Sc3IrO (No. 63)
functional: r2SCAN meta-GGA
rigidity modulus: 55 GPa
elastic modulus (E): 146 GPa

Nb4W2Mo3 (No. 164)
functional: r2SCAN meta-GGA
rigidity modulus: 93 GPa
elastic modulus (E): 246 GPa

SrGa2As2 (No. 166)
functional: r2SCAN+rVV10
rigidity modulus: 42 GPa
elastic modulus (E): 103 GPa

Ti3NiZn2 (No. 99)
functional: r2SCAN meta-GGA
rigidity modulus: 64 GPa
elastic modulus (E): 167 GPa